formula & space group & system & functional & remark & result \\
\hline
MnFeAu$_4$Pd$_3$ & Cm & - & AM05 & - & D(E) averaged from about 0.4 eV below to about 0.4 eV above E$_F$ 0.604 states/eV per atom; DOS spin polarization near E$_F$ -47.08 %; largest single-site spin moment (m$_{max}$) 3.896 Bohr magnetons \\
Pt4NiCu5 & - & (100) film, about 13 Å thick (on the ordered crystal's own axes) & MS-B86bl & - & D(E) averaged from about 0.2 eV below to about 0.2 eV above E$_F$ 0.608 states/eV per atom; DOS spin polarization near E$_F$ -17.53 %; largest single-site spin moment (m$_{max}$) 1.010 Bohr magnetons \\
Na$_2$CdSTe & P3m1 & - & DFT-LDA & - & CBM effective mass 0.11 m0 \\
ordered Ga$_{0.5}$Al$_{0.5}$P & P2/m & (001) facet, 19.4 Å film & DFT-LDA & - & EA 4.18 eV \\
Sr2Rh3Sn & R-3m & Na substituting for Sr, 1 in 8 & rev-vdW-DF2 & - & D(E) averaged from about 0.4 eV below to about 0.4 eV above E$_F$ 0.779 states/eV per atom \\
MgSc2Pd3 & P4/mmm & (110) surface, 9.3 Å film & r²SCAN & - & average nearest-neighbor distance ⟨d$_{NN}$⟩ 2.720 angstrom; height difference between the highest and lowest nuclei in the film 7.051 angstrom; shortest nearest-neighbor distance 2.649 angstrom \\
ZrW4Mo5 & P4/mmm & (110) surface, 4.5 Å film & r²SCAN & - & average nearest-neighbor distance ⟨d$_{NN}$⟩ 2.556 angstrom; height difference between the highest and lowest nuclei in the film 2.388 angstrom; shortest nearest-neighbor distance 2.485 angstrom \\
Ni$_4$Au$_2$Sn$_7$ & C2/m & - & HSE & doubtful: it includes the strain energy of another functional's geometry & formation energy from the elements -0.22 eV per atom \\
AgCuAu$_2$Sn$_2$ & Cmme & (110) facet, 10.6 Å film & r²SCAN & - & vacuum work function 4.38 eV \\
Ca2AlNbO6 & P21/c & - & HSE & - & calculated minimum direct band gap 5.247 eV \\
Ta2NbP3 & R32 & - & PET-OMAD-S (machine-learned potential) & - & lowest zone-center optical phonon frequency (negative if imaginary) 140.6 cm^-1 \\
Ga$_2$AlAsSb$_2$ & C222 & - & SCAN+rVV10 & doubtful: it includes the strain energy of another functional's geometry & formation energy from the elements -0.22 eV per atom \\
Pt7Ag6 & R-3m & neutral Ag-on-Pt antisite (6-fold site), 52-atom cell, Ag-rich & GGA-PBEsol & doubtful & E$_f$ 0.57 eV \\
HgGa$_4$As$_4$S & Cm & neutral arsenic vacancy (VAs) (site 4 of 4), 30-atom cell, from the pure elements & r²SCAN & - & E$_f$ 3.77 eV \\
Pt$_9$CuSn$_2$ & P4/mmm & neutral oxygen at an interstitial site ($\mathrm{O_{i}}$), 24-atom cell, from the pure elements & GGA-PBEsol & - & E$_f$ 1.68 eV \\
monoclinic Sr8BiSb2AsBr4 & Pm & - & HSE & - & D$_{calc}$ 4.380 g cm⁻³; average nearest-neighbor distance ⟨d$_{NN}$⟩ 3.222 angstrom; unit-cell parameter a 9.267 angstrom; cell parameter along the b axis 4.745 angstrom; lattice parameter c 13.36 angstrom; β angle of the conventional unit cell 92.19 degrees \\